amorphous SiO2 with 4.1 OH per nm², reaction O-[C4H12NSi]* + MoO2Br2 → O-MoOBr2(O[C4H12NSi])* at a full inhibitor layer of bis(dimethylamino)dimethylsilane (bound by SiMe2(NMe2)2 + H* → SiC4H12N* + C2H7N; 2.1 per nm²), less one molecule per cell,, 1.45 nm² cell / HSE06-D3(BJ)//r2SCAN+rVV10 (remark: not checked against measurements; an unconfirmed saddle; one patch of a glass that a learned potential made; the reference layer relaxed to a lower form; the slab has a lower form) / energy of the transition state with respect to the separated reactants: 0.94 eV / activation energy Ea referenced to the adsorbed state: 1.73 eV